Calculated properties

- amorphous Ga-Zn oxide (Ga:Zn = 5:1), Ga atom (bonded to 5 O at 1.90 to 1.97 Å), defect-free, quenched sample 3: DFT-r2SCAN (remark: such values missed their lab check; a learned potential made the glass) NQCC C_Q for Ga-71 18.0 MHz, ηQ 0.22